First-principles data

CdSb-type zinc monoantimonide, antimony-site tin (Sn$_{Sb}$), substitution level 1/16; r2SCAN+D3(BJ)-ATM (remark: doubtful: it includes the strain energy of another functional's geometry); ΔE$_{sub}$: 0.75 eV
Ge1 N4 Si2 [P2$_{1}$/m, no. 11], nitrogen-site oxygen (O$_{N}$) (site 3 of 4), substitution level 1/16; PBE+D3(BJ) (remark: doubtful: it includes the strain energy of another functional's geometry); ΔE$_{sub}$: 0.08 eV
Pb6 S3 Se1 Te2 [P2/m, no. 10], lead-site antimony (Sb$_{Pb}$) (next to 4 S and 2 Te), substitution level 1/12; r2SCAN (remark: doubtful: it includes the strain energy of another functional's geometry); ΔE$_{sub}$: 1.72 eV
TiB [Pnma], P substituting for B, 1 in 16; PBE; ΔE$_{sub}$: -0.60 eV
Ge2 O8 Si1 Sn1 [C2, no. 5], germanium-site antimony (Sb$_{Ge}$), substitution level 1/4; MACE-MPA-0 (machine-learned potential); ΔE$_{sub}$: 1.82 eV
Mo2 S3 Se1 [P3m1, no. 156], sulfur-site arsenic (As$_{S}$) (site 3 of 3), substitution level 1/12; optB86b-vdW (remark: doubtful: it includes the strain energy of another functional's geometry); ΔE$_{sub}$: 1.96 eV
C15 HfZn2 [Fd-3m], Sc substituting for Hf, 1 in 8; PBEsol; ΔE$_{sub}$: -0.23 eV
Hf1 Pt1 Se4 [P$\bar{3}$m1, no. 164], platinum-site tin (Sn$_{Pt}$), substitution level 1/4; PET-OMAD-S (machine-learned potential) (remark: doubtful: it includes the strain energy of another functional's geometry); ΔE$_{sub}$: 0.05 eV
Ge3 Sn1 [P3m1, no. 156], germanium-site gallium (Ga$_{Ge}$) (next to 4 Ge), substitution level 1/27; LDA (remark: doubtful: it includes the strain energy of another functional's geometry); ΔE$_{sub}$: -0.21 eV
antimony selenobromide [Pnma, no. 62], bromine-site tellurium (Te$_{Br}$), substitution level 1/8; PET-OMat-S+D3(BJ) (machine-learned potential); ΔE$_{sub}$: 1.75 eV
H4 O3 Sr1 [Pmc2$_{1}$, no. 26], strontium-site barium (Ba$_{Sr}$), substitution level 1/4; PBE+D3(BJ); ΔE$_{sub}$: 0.33 eV
Ti2CN [R-3m], O substituting for N, 1 in 7; PBE (remark: doubtful: it includes the strain energy of another functional's geometry); ΔE$_{sub}$: -1.83 eV
Ge1 S1 Se1, selenium-site iodine (I$_{Se}$) in a sheet, substitution level 1/12; SCAN (remark: doubtful: it includes the strain energy of another functional's geometry); ΔE$_{sub}$: -0.45 eV
Al6 As1 P2 Sb3 [Pmm2, no. 25], aluminum-site cadmium (Cd$_{Al}$) (site 5 of 6), substitution level 1/24; r2SCAN (remark: doubtful); ΔE$_{sub}$: 0.94 eV
Al1 N6 Sc5 [P2/m, no. 10], nitrogen-site sulfur (S$_{N}$) (site 2 of 4), substitution level 1/12; r2SCAN; ΔE$_{sub}$: 1.89 eV
Al1 Ga1 P2 [P3m1, no. 156], aluminum-site mercury (Hg$_{Al}$) (site 2 of 3), substitution level 1/9; PBEsol (remark: doubtful); ΔE$_{sub}$: 2.22 eV